DFT results

Within LDA, perovskite SrTiO3 with 1 Bi for Sr and 1 Li for Sr in 4 formula units (lowest arrangement found, stress-free, space group Pm, pseudocubic axes a ≤ b ≤ c) (remark: the same calculation in PBEsol on the r2SCAN+rVV10 structure missed its lab check) is found to have an optical permittivity along a of 6.43, an optical permittivity along b of 6.35 and an optical permittivity along c of 6.17.
the Sr₃Ti₂O₇ member of the Ruddlesden-Popper homologous series (film with -0.5% equibiaxial strain in the (001) plane, I4/mmm symmetry, Ruddlesden-Popper prototype cell axes, a ≤ b) was studied in PBEsol on r²SCAN+rVV10 geometries (remark: this method missed its lab check), where its optical permittivity along a equals 5.56, its optical permittivity along b equals 5.56 and its optical permittivity along c equals 5.24.
perovskite-type BaZrO₃ ((001) film at +3% biaxial strain, space group Ima2, pseudocubic axes a ≤ b) was studied in LDA (remark: the same calculation in PBEsol on the r2SCAN+rVV10 structure missed its lab check; its symmetry isn't settled), where its optical permittivity along a equals 4.92, its optical permittivity along b equals 4.92 and its optical permittivity along c equals 4.94.
perovskite CaTiO3 with 4 La for Ca and 4 Ga for Ti in 8 formula units (one quasi-random cell, stress-free, space group P1, pseudocubic axes a ≤ b ≤ c) was studied in GGA-PBEsol (remark: the same calculation in PBEsol on the r2SCAN+rVV10 structure missed its lab check), where its optical permittivity along a equals 5.43, its optical permittivity along b equals 5.41 and its optical permittivity along c equals 5.40.
Within GGA-PBEsol, TiO₂ in the anatase structure (-0.5% biaxially strained (101) film, C2/m structure, axes as in the parent anatase cell) (remark: the same calculation in PBEsol on the r2SCAN+rVV10 structure missed its lab check) is found to have an optical permittivity along a of 6.81, an optical permittivity along b of 6.91 and an optical permittivity along c of 6.26.
Within GGA-PBEsol, Hf-doped BaTiO₃ perovskite (6 Hf replacing Ti per 8 f.u.) (single SQS cell, stress σ = 0, SG P4mm, pseudocubic setting with a ≤ b ≤ c) (remark: the same calculation in PBEsol on the r2SCAN+rVV10 structure missed its lab check; its symmetry isn't settled) is found to have an optical permittivity along a of 5.04, an optical permittivity along b of 5.04 and an optical permittivity along c of 4.88.
Within PBEsol on r²SCAN+rVV10 geometries, (Ga, H) co-doped rutile TiO₂ (1 Ti-site Ga and 1 interstitial H in 16 f.u.) (energetically most favorable arrangement found, stress-free (P1), referred to the ideal rutile cell with a ≤ b) (remark: this method missed its lab check; the rutile cell can't hold a distortion that may lower it) is found to have an optical permittivity along a of 6.86, an optical permittivity along b of 6.93 and an optical permittivity along c of 8.24.
rutile-structured TiO₂ (epitaxial (111) film, 25% of the misfit to MoO₂ accommodated elastically, space group C2/c, undistorted rutile axes with a ≤ b) was studied in LDA (remark: the same calculation in PBEsol on the r2SCAN+rVV10 structure missed its lab check), where its optical permittivity along a equals 7.23, its optical permittivity along b equals 7.23 and its optical permittivity along c equals 8.81.
Within GGA-PBEsol, Mg-doped CaTiO₃ perovskite (1 Mg replacing Ca per 8 f.u.) (stress-free, space group Pm, pseudocubic axes a ≤ b ≤ c) (remark: the same calculation in PBEsol on the r2SCAN+rVV10 structure missed its lab check) is found to have an optical permittivity along a of 6.25, an optical permittivity along b of 6.17 and an optical permittivity along c of 5.93.
Within LDA, rutile TiO2 with 6 Zr for Ti in 8 formula units (one quasi-random cell, stress-free, space group Cm, the ideal rutile cell's axes a ≤ b) (remark: the same calculation in PBEsol on the r2SCAN+rVV10 structure missed its lab check) is found to have an optical permittivity along a of 5.38, an optical permittivity along b of 5.38 and an optical permittivity along c of 6.14.
Within GGA-PBEsol, rutile TiO2 ((111) film strained 25% of the way to the lattice of RhO2, space group Imma, the ideal rutile cell's axes a ≤ b) (remark: the same calculation in PBEsol on the r2SCAN+rVV10 structure missed its lab check; its symmetry isn't settled) is found to have an optical permittivity along a of 7.29, an optical permittivity along b of 7.29 and an optical permittivity along c of 8.75.
Within LDA, rutile TiO2 with 1 Sr for Ti and 2 F for O in 8 formula units (lowest arrangement found, stress-free, space group Imm2, the ideal rutile cell's axes a ≤ b) (remark: the same calculation in PBEsol on the r2SCAN+rVV10 structure missed its lab check) is found to have an optical permittivity along a of 5.40, an optical permittivity along b of 5.40 and an optical permittivity along c of 5.75.
perovskite BaTiO3 with 1 Mg for Ti and 2 Ta for Ti in 8 formula units (lowest arrangement found, stress-free, space group Cm, pseudocubic axes a ≤ b ≤ c) was studied in PBEsol on r²SCAN+rVV10 geometries (remark: this method missed its lab check), where its optical permittivity along a equals 5.49, its optical permittivity along b equals 5.48 and its optical permittivity along c equals 5.48.
rutile TiO2 with 1 Hf for Ti in 8 formula units ((101) film clamped to the lattice of SnO2, space group P1, the ideal rutile cell's axes) was studied in LDA (remark: the same calculation in PBEsol on the r2SCAN+rVV10 structure missed its lab check; for one orientation of the dopants), where its optical permittivity along a equals 6.30, its optical permittivity along b equals 6.27 and its optical permittivity along c equals 7.96.
rutile-phase TiO₂ containing 2 Al in place of Ti and 1 vacant O site per 16 formula units (lowest-energy configuration found, (110) film strained 50% of the way to the IrO₂ lattice, space group Cm, ideal rutile axes with a ≤ b) was studied in GGA-PBEsol (remark: the same calculation in PBEsol on the r2SCAN+rVV10 structure missed its lab check; the rutile cell can't hold a distortion that may lower it; for one orientation of the dopants), where its optical permittivity along a equals 6.24, its optical permittivity along b equals 6.24 and its optical permittivity along c equals 7.16.
Within PBEsol on r²SCAN+rVV10 geometries, rutile-structured TiO₂ ((100) film strained 25% of the way to the lattice of WO2, space group Pnnm, the ideal rutile cell's axes) (remark: this method missed its lab check) is found to have an optical permittivity along a of 7.19, an optical permittivity along b of 7.33 and an optical permittivity along c of 8.84.